DFT results

Calculations on the gas-phase reaction In(iPrCp) → In + iPrCp with PBE0-D3(BJ) yield a shortest In-C distance to the leaving ligand in the reactant of 2.601 Å, a longest In-C distance to the leaving ligand in the reactant of 2.628 Å, a total Wiberg-Mayer bond order to the leaving ligand of 1.15, a Bader charge on the leaving ligand in the reactant of -0.53 e and an electronic dissociation energy to unrelaxed fragments of 336 kJ/mol.